Task: estimate the r²SCAN result for an In atom (neighbours O at 2.06, 2.06, 2.11 and 2.14 Å; nearest metal Zn at 3.19 Å; 2.31 Å from the defect) at an O vacancy (charge +2; the missing O was bonded to 2 In and 1 Ga; nearest metals In at 2.3 Å, In at 2.4 Å, Ga at 2.6 Å, Zn at 3.4 Å and Ga at 3.5 Å) in amorphous phase of In-Ga-Zn-O with 3:1:2 cation stoichiometry (remark: not checked against measurements; a learned potential made the glass; without the cell's charged background, about 0.2 eV higher per unit of positive charge; with the core hole its sign may differ).
Answer: In 1s binding energy shift in the initial-state approximation, relative to the In mean in the pristine film 0.97 eV and In 1s binding energy shift without final-state effects, relative to the same atom in the absence of the defect 0.61 eV

Q: What does r²SCAN give for an In atom (neighbours O at 2.12, 2.17, 2.18, 2.18, 2.24 and 2.24 Å; nearest metal Zn at 2.88 Å; 3.36 Å from the defect) at interstitial H (charge 0; as H on metal; nearest metals Zn at 1.7 Å, In at 2.5 Å, Zn at 3.1 Å, In at 3.1 Å and In at 3.3 Å) in amorphous In-Ga-Zn oxide (In:Ga:Zn = 5:1:6) (remark: a learned potential made the glass; the structure isn't a minimum in HSE06; this form is never the stable one in HSE06)?
A: The local s spin magnetization inside the PAW sphere is -0.002 electrons, the p-projected spin density integrated over the atomic PAW sphere is -0.002 electrons and the d-orbital spin population in the atom's PAW sphere is 0.000 electrons.

Q: What does rev-vdW-DF2 give for an adlayer of HCOO on Ir(211) (1.09 nm² cell) (remark: lies above a mixture of thinner and denser layers in rev-vdW-DF2)?
A: The φ (coverage 6.4 nm⁻²) is 3.85 eV and the adsorbate Bader charge, averaged over the adlayer, at 6.4 adsorbates/nm² is -0.51 e.

Task: estimate the r2SCAN + Landauer transport result for the fcc Cu(111) / 1 atomic plane of bcc Ta(110) / fcc Cu(111) junction (stacking sequence from the bottom, 14:10:14 surface-cell match, coherency strain at most 2.1%, relative azimuthal rotation of close-packed rows between neighbours 9° then 9°, untwinned leads of identical orientation) (remark: this method missed its lab check on sharp joins of pure metals; an idealized interface; a layer is distorted or partly rebuilt; a lower structure may exist).
Answer: specific resistance 0.983 fΩ m², ⟨R⟩, average electron reflection probability 52.3 % and Landauer G/A 0.5324 ×10¹⁵ S/m²

Task: estimate the r2SCAN-D4//ωB97X-D3(BJ) result for gaseous FeCpCl (name: chloro(cyclopentadienyl)iron) (remark: not checked against measurements; a ground state's spin is unsure).
Answer: adiabatic ionisation potential (AIP) 8.03 eV

Task: estimate the r2SCAN + T-matrix and Boltzmann transport result for interstitial Ni in zinc-blende GaAs (space group F-43m) (neutral) (remark: this method missed its lab check).
Answer: κL at 300 K with 1 × 10¹⁷ defects/cm³ 42.5 W m⁻¹ K⁻¹, lattice thermal conductivity at 300 K for a defect concentration of 1 × 10¹⁸ cm⁻³ 42.0 W m⁻¹ K⁻¹, lattice thermal conductivity at 300 K for a defect concentration of 1 × 10¹⁹ cm⁻³ 38.1 W m⁻¹ K⁻¹, lattice thermal conductivity (LTC) with 1 × 10^20 defects/cm^3 at T = 300 K 24.8 W m⁻¹ K⁻¹ and lattice part of the thermal conductivity at 300 K with 1 × 10²¹ defects per cm³ 11.4 W m⁻¹ K⁻¹

Q: What does r2SCAN+rVV10//rev-vdW-DF2 give for CH3CH(CH3)CH3* dissociation to CH3CH(CH2)CH3* + H* on the (110) face of the γ phase of TiAl, Al-terminated (remark: not checked against measurements; the slab's lower magnetic state isn't used)?
A: The energy of reaction with all species adsorbed separately is 0.24 eV.

Q: What does ωB97M-V//ωB97X-D3(BJ) give for gaseous La(iPrCp)2 (name: bis(isopropylcyclopentadienyl)lanthanum) (remark: a ground state's spin is unsure; spin-contaminated)?
A: The La 6s weight in the excess-electron MO of the relaxed anion is 49 %, the La 5d weight in the excess-electron MO of the relaxed anion is 18 %, the C 2p weight in the excess-electron MO of the relaxed anion is 4 %, the fraction of the relaxed anion's excess-electron orbital outside the occupied free-atom shells is 28 % and the r.m.s. radius of the attached electron's orbital in the geometry-optimised anion is 3.5 Å.

Task: estimate the optB88-vdW//rev-vdW-DF2 result for CH3C(O)CHC(CH2)O* dissociation to CH3C(O)CHCCH2* + O* on Si-terminated IrSi(011) (cell axes ordered b < a < c) (remark: the same calculation in rev-vdW-DF2 missed its lab check).
Answer: transition-state energy relative to the adsorbed reactant 1.22 eV

Q: What does ωB97X-D3(BJ) give for gaseous TeH(NEtMe) (name: (ethylmethylamido)hydridotellurium)?
A: The q_Hirshfeld(Te) is 0.12 e, the Hirshfeld charge on the terminal H atom bonded to the central Te is -0.02 e and the Hirshfeld group charge of the methylethylamido (NMeEt) ligand is -0.10 e.

Q: What does r²SCAN give for interstitial N next to interstitial N in 4H-SiC (space group P63mc) (4H polytype, charge -2, Cs symmetry, local vibrational mode: the highest of 6 found about its light atoms) (remark: further local modes may be missing)?
A: The fraction of the mode's kinetic energy on one of the two N atoms of the defect is 0.66, the fraction of the mode's kinetic energy on a C atom 1.44 Å from the defect's N atom is 0.27, the fraction of the mode's kinetic energy on a Si atom 1.68 Å from the defect's N atom is 0.04 and the angle between the c axis and the displacement of one of the two N atoms in the defect is 84 degrees.

Task: estimate the r2SCAN+rVV10 result for polar orthorhombic HfO2 (space group 29) with cation-site Sc at 6.25% and compensating O vacancies on 1.56% of the O sublattice (fully relaxed, single Hf30Sc2O63 SQS).
Answer: average effective coordination number of Sc 6.2, mean bond length around Sc 2.136 Å, average effective coordination number of Hf 6.7, mean bond length around Hf 2.128 Å, average effective coordination number of O 3.4 and mean bond length around O 2.128 Å

Task: estimate the r2SCAN+rVV10 result for the reaction [C11H19O2]* + HfCl4 → Cl* + [C11H19O2]HfCl3 at a full inhibitor layer of 2,2,6,6-tetramethyl-3,5-heptanedione (enol) (bound by Hthd + OH* → C11H19O2* + H2O; 1.4 per nm²) on amorphous SiO2 with 4.1 OH per nm² (1.45 nm² cell) (remark: not checked against measurements; an unconfirmed saddle; one patch of a glass that a learned potential made; the reference layer relaxed to a lower form; the slab has a lower form).
Answer: energy of the transition state with respect to the separated reactants 1.29 eV and activation energy from the adsorbed state 2.31 eV

Q: What does r2SCAN+rVV10 give for a parallel bilayer of GaSe-type AlTe on InSe with its upper layer shifted 5/6 of the cell's long diagonal from AbbA AbbA stacking (sites lettered from the bottom, anions in capitals, strained to a common lattice, AbbA BccB is at 1/3) (remark: not checked against measurements)?
A: The total energy minus that of the AbbA BccB stacking sequence is 52.60 meV per unit cell, the vdW gap d_vdW (atomic plane to atomic plane) is 3.783 Å and the out-of-plane potential difference (top minus bottom, in vacuum) is 80.6 mV.

Task: estimate the r2SCAN+rVV10 result for a single Ru adatom on W(110) under 1.5% of biaxial tension (remark: this method missed its lab check on metal adatoms).
Answer: adsorption energy relative to the free atom (negative = bound) -6.736 eV

Task: estimate the r2SCAN-D4/SMD//B3LYP-D4 result for the oxidation of the Si–Si bond in the silicon cluster model Si(OH)3-SiH3 by HO2⁻ in aqueous solution (microsolvated by 6 additional H2O, c(etchant) = 1 mol/L, oxidation in multiple steps) (remark: this method missed its lab check).
Answer: effective activation Gibbs energy at 25 °C (maximum rise above the lowest preceding minimum, reactants included) 33.6 kJ mol⁻¹ and common logarithm of the transition-state theory (TST) rate per bond per second in 1 molar etchant at 25 °C 6.9

Task: estimate the r²SCAN result for the (11-22)[1-100] symmetric tilt grain boundary in AlB2-type TiB2 (remark: not checked against measurements).
Answer: work of separation W_sep to relaxed, clean crystal surfaces 4.51 J m-2 and bulk W_sep on the GB planes 6.86 J m-2

Task: estimate the RPBE//rev-vdW-DF2 result for the reaction CH2CO* → CH2* + CO* on Mo(110) (remark: not checked against measurements).
Answer: energy of reaction with all species adsorbed separately -0.13 eV

Q: What does DD-r2SCAN give for carbon substituting for oxygen complexed with carbon substituting for oxygen in bixbyite In2O3 (space group Ia-3) (most favourable atomic arrangement for each defect charge) (remark: not checked against measurements)?
A: The minimum principal component of the elastic dipole tensor, charge state +4, Fermi level at the valence band maximum (positive for expansion) is 23.0 eV, the middle principal elastic dipole moment at charge +4, Fermi level at VBM (sign convention: positive expands the crystal) is 24.5 eV and the most positive principal value of the elastic dipole tensor for charge state +4, Fermi level pinned at the VBM (positive for an expansive defect) is 27.5 eV.

Task: estimate the PBEsol on r2SCAN+rVV10 geometries result for a freestanding HfO2 membrane with (001) faces and 6 cation layers, derived from the polar oIII polymorph (Pca2_1) (polar axis c, 1×2 cell, with 2 × (OH⁻ added on the positive face and H⁺ added on the negative face), doped with 1 Y for Hf and 1 interstitial H per 52 Å² cell, dopants in the outermost cation layer at the polarization's positive face) (remark: not checked against measurements; sensitive to the arrangement of H).
Answer: E_vac offset change vs. undoped film (P+ face minus P− face) -0.56 eV

Q: What does transition-state theory on r2SCAN+rVV10 give for the reaction AsH2C(CH3)3(g) + CH3* → AsHC(CH3)3* + CH4(g) (exchange with a surface group; the molecule's H atom bonds to the surface group's C atom, and the rest of the molecule stays on the surface) at a surface In atom on otherwise clean InP(001) with the (2×4) mixed-dimer reconstruction (adjacent P-H group, surface supercell of 2.77 nm²) (remark: not checked against measurements; a higher saddle may lie on the way; the barrier may be largely the molecule's release from another site)?
A: The log10[k(400 °C)/s⁻¹], starting from the adsorbed state is -0.1, the log10[k(550 °C)/s⁻¹], starting from the adsorbed state is 2.1 and the log10[k(700 °C)/s⁻¹], starting from the adsorbed state is 3.7.

Task: estimate the r²SCAN result for an In atom (bonded to 6 O; 3.24 Å from the defect) at interstitial H (charge +1; as a hydroxyl; nearest metals Ga at 2.4 Å, Ga at 2.5 Å, Ga at 2.5 Å, Ga at 2.7 Å and In at 3.2 Å) in amorphous phase of In-Ga-Zn-O with 1:3:2 cation stoichiometry (remark: not checked against measurements; a learned potential made the glass; without the cell's charged background, about 0.2 eV higher per unit of positive charge; with the core hole its sign may differ).
Answer: In 1s binding energy shift in the initial-state approximation, relative to the In mean in the pristine film 0.34 eV and In 1s binding energy shift without final-state effects, relative to the same atom in the absence of the defect 0.14 eV

Task: estimate the r2SCAN+rVV10 on rev-vdW-DF2 geometries result for an ordered monolayer of the alkene C6H12 (Si-H* + R-CH=CH2 → Si-CH2CH2R*, R = butyl) on H-passivated Si(111) surface with one H per top-layer Si (Γ = 3.91 molecules nm⁻², 2/cell) (remark: this kind of calculation missed its lab check; such changes were mostly too negative).
Answer: Φ_coated − Φ_uncoated (step in E_vac at zero band bending) -0.73 eV

Task: estimate the LDA on r2SCAN+rVV10 geometries result for a shorted capacitor of tetragonal (P4mm) BaTiO3 (001) between Al(001) electrodes (17 cation planes thick, ending in TiO2, fcc Al strained to fit the film, abrupt single-domain model) (remark: not checked against measurements; carriers spilled into the film in r2SCAN+rVV10, so barriers and fields reflect a pinned band edge, not the interface).
Answer: out-of-plane E-field in the film (negative if depolarizing) 0.0 MV/cm